First-principles data

| formula | space group | theory | result |
|---|---|---|---|
| monoclinic Tl2InPuCl8 | P2/m | r2SCAN+rVV10 shifted to the HSE06 gap | refractive index n at 35° from [100] (λ = 589 nm) 1.76; nb(589 nm) 1.83; n (λ = 589 nm, E at 34° to c) 1.88 |
| orthorhombic strontium lutetium oxide (SrLu2O4) | Cmcm | r2SCAN shifted to the HSE06 gap | n (E ∥ a, λ = 589 nm) 1.99; nb(589 nm) 1.97; refractive index for 589 nm light polarised parallel to the c-axis 1.93 |
| rhombohedral MgNi2WO6 | R3 | r2SCAN+U shifted to the HSE06 gap | ordinary refractive index at 589 nm 2.25; refractive index for 589 nm light polarised parallel to the c-axis 2.24 |
| C6H6N2O | P21/c | r2SCAN+rVV10 shifted to the HSE06 gap | refractive index n at 46° from [100] (λ = 589 nm) 1.62; nb(589 nm) 1.80; n (λ = 589 nm, E at 35° to c) 1.91 |
| tetragonal TlPb2BrF4 | P4/mmm | r2SCAN shifted to the HSE06 gap | ordinary refractive index at 589 nm 2.05; refractive index for 589 nm light polarised parallel to the c-axis 1.99 |
| monoclinic SrMg2Ga2N4 | Cm | r2SCAN shifted to the HSE06 gap | nb(589 nm) 2.34; n (λ = 589 nm, E at 34° to c) 2.34; refractive index n at 11° from [100] (λ = 589 nm) 2.38 |
| Hg3SiTe2F6 | C2/m | r2SCAN+rVV10 shifted to the HSE06 gap | refractive index n at 19° from [100] (λ = 589 nm) 2.33; nb(589 nm) 2.60; n (λ = 589 nm, E at 29° to c) 2.69 |
| rhombohedral K3Pu3TeS8 | R-3m | r2SCAN+rVV10 shifted to the HSE06 gap | ordinary refractive index at 589 nm 3.02; refractive index for 589 nm light polarised parallel to the c-axis 2.26 |
| tetragonal CdZn4Se5 | I-4m2 | r2SCAN shifted to the HSE06 gap | ordinary refractive index at 589 nm 2.75; refractive index for 589 nm light polarised parallel to the c-axis 2.71 |
| triclinic C15H15FN2O2 | P-1 | r2SCAN+rVV10 shifted to the HSE06 gap | refractive index n at 48° from [100] (λ = 589 nm) 1.59; principal refractive index at 589 nm (40° from b) 1.79; refractive index n at 43° from [100] (λ = 589 nm) 1.88 |
| CsNiCoCl6 | P312 | r2SCAN+U+rVV10 shifted to the HSE06 gap | ordinary refractive index at 589 nm 1.93; refractive index for 589 nm light polarised parallel to the c-axis 1.87 |
| Na3Er2BiTe6 | C2/m | r2SCAN+rVV10 shifted to the HSE06 gap | refractive index along c* at a wavelength of 589 nm 3.03; nb(589 nm) 3.37; n (E ∥ a, λ = 589 nm) 3.38 |